With r²SCAN, we obtain for InAlBN<sub>3</sub> (space group P3m1) a static k value of 27. Calculations on KGaSe<sub>2</sub> (space group I-42d) with GGA-PBEsol yield a static k value of 11. With GGA-PBEsol, we obtain for zinc-blende BeSe (space group F-43m) (-2% uniaxial strain along [110]) a static k value of 8. With GGA-PBEsol, we obtain for half-Heusler LiCdP (space group F-43m) (remark: doubtful) a static k value of 18. Experiment gives MgS (rock salt, Fm-3m) a static permittivity of 11. Calculations on MgS (space group P6<sub>3</sub>mc) with r2SCAN+D3(BJ)-ATM yield a static k value of 6. With GGA-PBEsol, we obtain for Sr<sub>2</sub>NCl (space group R-3m) (+1% biaxial strain in the (0001) plane) a static k value of 16. Calculations on C<sub>3</sub>Si (space group P3m1) (+1.2% shear strain between [0001] and [1-100]) with GGA-PBEsol yield a static k value of 9. Experiment gives unstrained MgF2 (tetragonal, P42/mnm) a static permittivity of 5.165 (at 32.9 GHz). Calculations on rutile MgF<sub>2</sub> (-1.6% biaxial strain in the (001) plane) with GGA-PBE yield a static k value of 5.